Computed values

a-HfF$_{4}$, reaction Hf* + 4 F* + 3 SiH4(g) → Hf vacancy + HfH3F(g) + 3 SiH3F(g) at a top Hf atom (originally bonded to 6 F), 1.39 nm² surface cell by rev-vdW-DF2//r²SCAN+rVV10 (remark: r2SCAN+rVV10 missed its lab check on which materials etch; one site of one small amorphous model) → total reaction energy per atom removed 5.75 eV
methylated amorphous SiO$_{2}$ with 2.8 Si-CH$_{3}$/nm² and 1.4 OH/nm² (model of SiOCH), reaction O-H* + IMe → O* and (IMe·H)* (IMe = 1,3-dimethylimidazol-2-ylidene), at a gas pressure of 10 Pa, in a 1.45 nm² simulation cell by transition-state theory on ωB97M-V//r²SCAN+rVV10 (remark: r2SCAN+rVV10 missed its lab check on sticking probabilities; one patch of a glass that a learned potential made; the slab may have a lower form) → decadic logarithm of the reverse reaction rate constant, k in s⁻¹, at 250 °C 12.5, log₁₀ of the forward reaction rate per surface site (s⁻¹) at 250 °C, back reaction ignored 4.4
O vacancy with added F near the interface of Al2O3 on Al0.25Ga0.75N(0001), 0.8 Å deep in a-Al$_{2}$O$_{3}$ on Ga-face Al$_{0.25}$Ga$_{0.75}$N (0001), interface 1 by HISS (remark: one site in one model; not checked against measurements) → detachment energy of fluorine as a free atom, with the charge state staying at +1 6.67 eV, F removal energy referenced to the free atom at E$_{F}$ = E$_{v}$ + E$_{g}$ of Al$_{0.25}$Ga$_{0.75}$N (positive if bound) 4.92 eV
gas-phase dissociative electron attachment e⁻ + BuPO3H2 → CH3CH2CH2CH2P(O)OH + OH⁻, parent molecule: butylphosphonic acid by r²SCAN-D4//ωB97X-D3(BJ) (remark: not checked against measurements) → 0 K thermochemical limit for the reaction 3.23 eV
gas-phase reaction CH3CH2CH2N(CH3)CH3 → HN(CH3)2 + CH3CHCH2 by r²SCAN-D4//PBE0-D3(BJ) (remark: the same calculation in ωB97M-V missed its lab check on main-group barriers) → Eyring activation enthalpy at 298 K (single step) 270.3 kJ mol⁻¹
hydroxylated ZrO$_{2}$($\bar{1}$11) in the monoclinic phase, with 4.5 bridging OH/nm², reaction Ru(tmm)(CO)3 → Ru(tmm)(CO)2* + CO (Ru(tmm)(CO)3 = tricarbonyl(trimethylenemethane)ruthenium) at a full inhibitor layer of trimethoxy(propyl)silane (bound by Si(nPr)(OMe)3 + H* → SiC5H13O2* + CH4O; 2.3 per nm²), 1.33 nm² supercell by optB88-vdW//r²SCAN+rVV10 (remark: not checked against measurements; from a constrained structure, not a true saddle) → E$_{TS}$ relative to the separated reactants 4.91 eV, ΔE‡ (from the adsorbed state) 5.49 eV, increase in TS energy caused by the inhibitor, relative to the uninhibited surface, each at its best site 4.28 eV
Nd-doped layered hexagonal GaN (33.3% of cation sites, layers held flat), fully relaxed Ga$_{32}$Nd$_{16}$N$_{48}$ supercell, one special quasi-random structure by HSE06 on r²SCAN+rVV10 geometries (remark: not checked against measurements; 4f levels left out) → VBM position with the wurtzite VBM as zero, anion-aligned 0.38 eV, conduction-band offset relative to the wurtzite phase, aligned at the anions -0.07 eV
4H-silicon carbide (No. 186), diffusion of C-site B via C vacancies, path: the lowest for long-range travel within one plane, charge -1 by r²SCAN (remark: a rival form or path lies close; not checked against measurements) → volume of migration, defined as +∂E$_{m}$/∂p 1.7 Å^3, biaxial strain sensitivity of the activation energy for migration, (001) plane, tension positive -161 meV/%, min. dE_m/dε over orientations (uniaxial stress ∥ [100], tensile ε > 0) -186 meV/%, highest change in migration barrier per unit tensile strain over all orientations, uniaxial stress along [100] 168 meV/%